1. clean NiSi(010) (Pnma setting, b the shortest axis), Pt atom (in C2H6Pt; bonded to 2 C, and to 2 Si and 2 Ni of the surface) of reacted Pt(MeCp)Me3 (split into C2H6Pt (on Ni and Si), C6H7 (on Ni and Si) and CH3 (on Si)), areal coverage of 0.89 per square nanometer: RPBE ΔSCF on r2SCAN+rVV10 geometries (remark: not checked against measurements; the thin slab distorts; the surface is metastable, as it has a lower form; other products may be lower; less sure for a transition metal in a compound) core-level Pt 4f7/2 binding-energy shift (relative to Pt bonded to 8 C in gaseous Pt(MeCp)Me3, after adding the adsorbate-free surface's work function) -2.14 eV
2. bare GaN(10-10), Pt atom (bonded to 4 C, and to N of the surface) of intact adsorbed Pt(MeCp)Me3, coverage 1.01 per nm²: r2SCAN ΔSCF on r2SCAN+rVV10 geometries (remark: not checked against measurements; partly dissociated, with a bond stretched by over 18%; at best metastable, as a reacted form is lower; less sure for a transition metal in a compound) core-level Pt 4f7/2 binding-energy shift (relative to Pt bonded to 8 C in gaseous Pt(MeCp)Me3) -0.32 eV, initial-state part of the Pt 4f7/2 shift (relative to Pt bonded to 8 C in gaseous Pt(MeCp)Me3) 1.01 eV, final-state (screening) part of the Pt 4f7/2 shift (relative to Pt bonded to 8 C in gaseous Pt(MeCp)Me3) -1.33 eV